Simulation summary

Compound & Space group & Case & Functional & Remark & ΔE_sub [eV] \\
\hline
CdCu2GeSe2Te2 & C2 & Ge-site Pb, substituted fraction x = 1/4 & LDA & doubtful: it includes the strain energy of another functional's geometry & 0.4 \\
C2SbSc3 & P63/mmc & Sc-site Nb (3-fold site), substituted fraction x = 1/18 & optB88-vdW & doubtful: it includes the strain energy of another functional's geometry & -0.8 \\
Ge2Ni2Pd & P1 & Pd-site In (12-fold site), substituted fraction x = 1/6 & HSE06 & - & 1.8 \\
t-HfO2 & - & Hf-site Ce, substituted fraction x = 1/8 & MACE-MPA-0 (machine-learned potential) & - & 0.5 \\
Nb3NiSe6 & P6322 & Ga substituting for Ni, 1 in 4 & r2SCAN & not the ground state & 0.1 \\
CuO & P42/mmc & Cu-site Bi, substituted fraction x = 1/16 & PET-OMat-S (machine-learned potential) & - & 0.2 \\
C5Si4Sn & Cm & C-site P (site 2 of 5), substituted fraction x = 1/15 & LDA & doubtful: it includes the strain energy of another functional's geometry & 1.4 \\
Au2Sb & P63/mmc & Sn substituting for Sb, 1 in 8 & rMS-RPBEl & doubtful: it includes the strain energy of another functional's geometry & -0.3 \\
B2 MnPd & Pm-3m & Mn-site Pb, substituted fraction x = 1/16 & r2SCAN & - & 0.8 \\
L12 Fe3Ga & Pm-3m & Ga-site In, substituted fraction x = 1/8 & PBEsol & - & 1.4 \\
Cu4RhTi & F-43m & Ti-site Sc, substituted fraction x = 1/4 & HSE06 & - & -0.8 \\
1T-Se2Sn & - & Sn-site Ti, substituted fraction x = 1/9 & SCAN & doubtful: it includes the strain energy of another functional's geometry & -2.1 \\
AgAlCdTe3 & Cm & Cd-site Ga, substituted fraction x = 1/6 & HSE06 & - & 1.3 \\
Nb3Te4 & P63/m & Sn substituting for Nb, 1 in 12 & PBEsol & - & 2.3 \\
SbSeI & P21/c & Br substituting for I, 1 in 12 & SevenNet-0+D3(BJ) (machine-learned potential) & - & -0.2 \\
As2Ga5InP4 & C222 & Ga-site Sn (site 1 of 3), substituted fraction x = 1/10 & r2SCAN & doubtful & 1.8 \\